First-principles data

[r2SCAN meta-GGA] tetragonal Hf₂Al (space group I4/mcm, No. 140): absorptive part of the interband relative permittivity at 3 eV = 13, absorptive part of the interband relative permittivity at 5 eV = 7.7